First-principles data

| crystal | symmetry | case | method | result |
|---|---|---|---|---|
| 2H-AlN | - | Ru(Al), charge +2, spin 1/2, about Cs symmetry, nucleus: Al with 4 N at 1.87 to 1.96 Å, 3.2 Å from the atom with the most spin | DFT-HSE06 | quadrupole coupling eQVzz/h of ²⁷Al 6.94 MHz; field-gradient asymmetry η 0.22; net spin on the atom (in its Voronoi cell) 0.007 electrons; net s spin on the atom (in its PAW sphere) 0.001 electrons; net p spin on the atom (in its PAW sphere) 0.005 electrons; net d spin on the atom (in its PAW sphere) 0.002 electrons |
| alpha-Al2O3 | R-3c, #167 | Rh(Al), charge +2, spin 1, about C1 symmetry, nucleus: Al with 6 O at 1.81 to 2.03 Å, 2.88 Å from the atom with the most spin | r²SCAN on HSE06 geometries | quadrupole coupling eQVzz/h of ²⁷Al -3.05 MHz; net spin on the atom (in its Voronoi cell) 0.004 electrons |